First-principles data

crystal, space group, system, theory, remark, result
Zr2NiP, "P21/m, #11", -, DFT-LDA, -, density of states within about 0.2 eV of the Fermi level 0.746 states/eV per atom
GaAlO3, P21, +1.5% uniaxial strain along [100], DFT (PBEsol), doubtful, hole mass (harmonic mean over directions) 4.029 m_e
HfPtS2Te2, Pm, -, DFT-LDA, -, density of states within about 0.2 eV of the Fermi level 0.198 states/eV per atom
GeSi2O6, "C2, #5", -, DFT (r2SCAN), -, lattice constant a 8.651 Å; lattice constant b 4.903 Å; lattice constant c 5.496 Å; density 3.203 g/cm³; mean distance to the nearest neighbour 1.631 Å; β of the conventional cell 90.57 °